Calculated properties

When CuCo4Se8 (F-43m) (ε_biax = +1% in the (111) plane) is calculated with PET-OMat-S (machine-learned potential), the E_strain is 0.973 meV/atom and the average in-plane stress (tensile positive) is 0.822 GPa. When Cu2SrO2 (I41/amd) (ε_biax = +1% in the (001) plane) is calculated with PET-OMat-S (machine-learned potential), the E_strain is 0.793 meV/atom and the average in-plane stress (tensile positive) is 0.837 GPa. When Zn2Be2STe3 (R3m) (sheared by +3.38% between the [11-20] and [0001] axes) is calculated with r2SCAN, the E_strain is 2.512 meV/atom and the shear stress is 1.023 GPa. We ran PET-MAD-S 1.6+D3(BJ) (machine-learned potential) on SnCa6Sr6Si5 (P-6) (ε_biax = +1.5% in the (0001) plane) and found that its E_strain is 3.299 meV/atom and its average in-plane stress (tensile positive) is 1.120 GPa.